Calculated properties

| Crystal | Space group | Case | Theory | Remark | Result | experiment |
|---|---|---|---|---|---|---|
| Ba1 Ca1 O4 | No. 67 | superlattice, 2/2 stacking | DFT-PBEsol | doubtful: two programs disagree under PBEsol | direction-averaged hole mass m_h (harmonic mean) 2.644 m_e | - |
| Bi1 Ca1 H1 Zn1 | No. 156 | - | GLLB-SC | - | direction-averaged hole mass m_h (harmonic mean) 0.082 m_e | - |
| delafossite CuGaO2 | R-3m | - | AM05 | doubtful | direction-averaged hole mass m_h (harmonic mean) 1.704 m_e | - |
| gallium sesquitelluride | No. 109 | - | WC | - | direction-averaged hole mass m_h (harmonic mean) 0.283 m_e | Ga2Te3 (α, cubic, F-43m): hole mass = 0.23 m_e |
| Cs1 Rb1 Sb2 Zn2 | No. 164 | - | DFT-r2SCAN | - | direction-averaged hole mass m_h (harmonic mean) 0.116 m_e | - |
| GdInO3 | P-3m1 | 2 + 2 superlattice | DFT-PBEsol | doubtful | direction-averaged hole mass m_h (harmonic mean) 0.792 m_e | - |
| Ba2 K1 P2 Rb1 | No. 115 | superlattice, 1/1 stacking | vdW-DF-cx | - | direction-averaged hole mass m_h (harmonic mean) 1.169 m_e | - |
| Al2 S1 Se1 | No. 65 | superlattice, 1/1 stacking | TASK | - | direction-averaged hole mass m_h (harmonic mean) 0.280 m_e | - |
| Bi1 Br2 Sb1 Sr4 | No. 11 | superlattice, 2/2 stacking | DFT-r2SCAN | - | direction-averaged hole mass m_h (harmonic mean) 0.538 m_e | - |
| Ba1 H2 In2 Sn2 Sr1 | No. 6 | superlattice, 1/1 stacking | DFT-PBEsol | - | direction-averaged hole mass m_h (harmonic mean) 0.091 m_e | - |
| Br2 Cl2 Mn1 Rb2 | No. 139 | superlattice, 1/1 stacking | DFT-r2SCAN | not the ground state | direction-averaged hole mass m_h (harmonic mean) 0.635 m_e; polycrystalline shear modulus in the Voigt-Reuss-Hill approximation 9.72 GPa; Young's modulus (Voigt–Reuss–Hill average) 25.38 GPa; elastic stiffness constant C11 41.81 GPa; elastic stiffness constant C12 14.20 GPa; elastic stiffness constant C13 11.70 GPa | - |
| stannous selenide | No. 11 | - | rev-vdW-DF2 | doubtful: the gap is so narrow that the bands may be inverted | direction-averaged hole mass m_h (harmonic mean) 0.080 m_e | SnSe (orthorhombic, distorted NaCl, Pnma): hole mass = 0.15 m_e |
| Bi1 Sb1 Se2 Te2 | No. 8 | superlattice, 1/1 stacking | MVS | - | direction-averaged hole mass m_h (harmonic mean) 0.215 m_e | - |
| InCl | Fm-3m | - | DFT (LDA) | - | direction-averaged hole mass m_h (harmonic mean) 0.208 m_e | - |
| Al2Te3 | I41md | - | MS1 | - | direction-averaged hole mass m_h (harmonic mean) 0.495 m_e | - |
| Ge1 Pt1 Se1 | No. 198 | - | DFT-PBEsol | - | direction-averaged hole mass m_h (harmonic mean) 0.262 m_e | - |